Computed values

When PdTl2Cl6 (Fm-3m) is calculated with HSE03, the calculated minimum direct band gap is 2.076 eV and the hole effective mass mh* harmonically averaged over directions is 1.543 m0.